Formula	Symmetry	System	Functional	Remark	Result
α-cristobalite SiO2(101) with 4.9 NH2 per nm²	-	band of the twist of NH2 bonded to Hf and Si (mixed with the rock of NH2 bonded to Hf and Si; one mode per cell) at the reacting site after the step N-H* + Hf(NEtMe)4 → N-Hf(NEtMe)3* + HNEtMe, 1.6 nm² cell	rev-vdW-DF2	such values missed their lab check in r2SCAN+rVV10; one of several forms of this termination; the product may have lower forms	harmonic frequency 1021 cm⁻¹
bare (110)-oriented molybdenum surface	-	C atom (bonded to 3 H and C) of intact adsorbed EtSH, coverage 0.89 per nm²	RPBE ΔSCF on r²SCAN+rVV10 geometries	its lab check passed, but had no case like this; at best metastable, as a reacted form is lower; the hole is probably overscreened in this small cell; a charge-transfer final state, so the main line may lie higher	C 1s core-level binding energy relative to EF (calibrated against one experimental peak) 285.38 eV
wurtzite AlN with 12.5% Ca and 12.5% Ti on the cation sublattice	-	stress-free, one quasi-random Al36Ca6Ti6N48 cell, uniform polarization reversal through the layered hexagonal structure	r²SCAN+rVV10	not checked against measurements	energy barrier to polarisation reversal, ΔEb 166.5 meV per formula unit; ΔE(reversed − initial), same dopant site occupancy -4.8 meV per formula unit; spontaneous polarization Ps (half the switched charge along c) 122.5 μC/cm2
polar orthorhombic ZrO2 (space group 29) with cation-site Zn at 3.12% and compensating O vacancies on 1.56% of the O sublattice	-	(001) film at 0% biaxial strain, one quasi-random Zr31ZnO63 cell	r²SCAN+rVV10	-	effective coordination number of zinc 5.0; mean Zn bond length 2.084 Å; effective coordination number of zirconium 6.7; mean Zr bond length 2.142 Å; effective coordination number of oxygen 3.4; mean O bond length 2.140 Å
gaseous Ga(EtCp)	-	name: (ethylcyclopentadienyl)gallium	binary-encounter-Bethe (BEB) theory on Hartree-Fock orbitals with an ωB97M-V threshold	not checked against measurements	total electron-impact ionization cross section at 10 eV 0.878 Å²; total electron-impact ionization cross section at 12 eV 2.13 Å²; total electron-impact ionization cross section at 15 eV 4.02 Å²; total electron-impact ionization cross section at 20 eV 7.97 Å²; total electron-impact ionization cross section at 30 eV 13.7 Å²; total electron-impact ionization cross section at 50 eV 18.4 Å²
bare cubic TaN(100), distorted	-	surface N atom (bonded to 4 Ta, and to Si of the adsorbate; 0.3 Å above the adsorbate-free surface's top heavy atom) beside reacted SiHMe3 (split into C3H9Si (on N) and H (on Ta)), coverage 0.65 per nm²	r²SCAN ΔSCF on r²SCAN+rVV10 geometries	its lab check passed, but had no case like this; the thin slab distorts; the surface is metastable, as it has a lower form; the slab is probably too thin, so it may be 0.4 eV off; other products may be lower	N 1s core-level binding energy relative to EF (calibrated against one experimental peak) 398.10 eV; ΔEB(N 1s) relative to the substrate line -0.32 eV; initial-state N 1s chemical shift referenced to the substrate signal -0.66 eV; core-hole screening contribution to the N 1s BE shift relative to the substrate signal 0.34 eV
gas-phase reaction Ir(MeCp)(cod) → IrH(cod) + cyclo[C(CH2)CHCHCHCH]	-	cod: 1,5-cyclooctadiene	ωB97M(2)//PBE0-D3(BJ)	the same calculation in ωB97M-V missed its lab check on main-group barriers; the saddle lies below the separated products	single-step activation enthalpy at 298 K 324.9 kJ/mol
Si	-	substitutional Cl, charge +2, spin 1/2, about C2v symmetry, nucleus: Si with 3 Si at 2.31 to 2.32 Å, with the most spin, mean of 2 alike	r²SCAN on HSE06 geometries	-	Voronoi spin population of the atom 0.259 electrons
SnO2 (P42/mnm) with a substitutional germanium concentration of 1.1×10²¹ cm⁻³ (4.17% of the tin positions)	-	periodic array of neutral dopants, at the undoped r2SCAN lattice, no spin-orbit coupling	LAK on r²SCAN geometries	not checked against measurements	conduction-band velocity normalised to the undoped value, after correction for supercell folding, at the energy to which one electron per dopant would fill the band 1; spectral weight retained by the unfolded CB at the energy that one electron per dopant would fill it to 99 %; Ge character of the conduction band at the Fermi level corresponding to one electron per dopant 2.6 %; percentage contribution of the replaced atom to the undoped conduction band, at the level it would fill to if each dopant gave one electron 2.3 %
Σ3 (55-4)/(-1-18) ATGB with a [1-10] tilt axis in bcc-W	-	-	r2SCAN	not checked against measurements	separation energy per unit area with respect to the crystal's relaxed free surfaces 6.57 J/m2; bulk W_sep on the GB planes 8.12 J/m2
the reaction AlHCl2* → AlHCl* + Cl* on Ru(0001)	-	-	harmonic transition-state theory on RPBE//rev-vdW-DF2	the saddle is mainly another motion than the bond's breaking	log10 kf(200 °C) in s⁻¹ 11.2; log10 kf(300 °C) in s⁻¹ 11.4; log10 kf(400 °C) in s⁻¹ 11.5; log10 of the reverse rate coefficient in s⁻¹ per surface site at 300 °C, for unit coverages of the reacting species 9.3; log10 of the reactive sticking probability at 300 °C 0.0
Zr-O bond breaking by HF2⁻(aq) in ZrO2 modeled as a Zr(OH)2F-OZr(OH)3 cluster	-	3 further explicit waters, etchant at 1 mol/L, a path on which the metal first binds the new group	r²SCAN-D4/SMD//B3LYP-D4	this method missed its lab check; includes the metal's uptake of water; the metal may hold too few waters; forms with a further bridge, which can be much lower, were left out	Gibbs free energy of the product complex relative to the separated reactants at 25 °C -138.2 kJ/mol
the gas-phase dissociative electron attachment e⁻ + SeBr → Se⁻ + Br	-	-	PBE0-D3(BJ)//ωB97X-D3(BJ)	not checked against measurements	thermochemical threshold at 0 K 0.45 eV
α-Al2O3	R-3c	P on Al's site, net spin 1 μB at charge +1 and 0 μB at charge 0	DD-r²SCAN	one charge is never the lowest (negative U); from an extrapolated curve; such barriers missed their lab check, and real ones can be far lower	classical electron trapping barrier from configuration-coordinate potential energy curves, defect charge +1 before capture 0.90 eV
gaseous ReI2	-	name: rhenium diiodide	ωB97M-V without VV10//ωB97X-D3(BJ)	-	electric dipole moment 0.00 D
the aqueous cleavage of the Si-N bond of SiF-NH at a corner of the cage Si4(NH)6, whose other corners bear H (a cluster model of silicon nitride) by H3PO4	-	3 further explicit waters, etchant at 1 mol/L, associative path	r²SCAN-D4/SMD//B3LYP-D4	this method missed its lab check; the change with temperature is unreliable; ωB97M-V's Si-N barriers are far below those from measured etch rates	log10 of the pseudo-first-order Eyring rate constant per bond in s⁻¹ at 80 °C and 1 mol/L etchant 8.0; log10 of the pseudo-first-order Eyring rate constant per bond in s⁻¹ at 160 °C and 1 mol/L etchant 7.1